formula; system; theory; remark; standard Gibbs free energy change at 25 °C [kJ/mol]
aqueous conversion of [Hf(H2NSO3)(OH)3(H2O)2] (octahedral, singlet, ligand bound by 1 sulfuryl O) to [Hf(H2NSO3)(OH)3(H2O)3] (capped octahedral, singlet, ligand bound by 1 sulfuryl O); "balanced by liquid water; ligand, in any protonation state: sulfamate"; ωB97M-V/SMD//B3LYP-D4 with 12 explicit outer waters and a learned potential's vibrations; "not checked against measurements; unsure by about 10 kJ/mol"; 11.0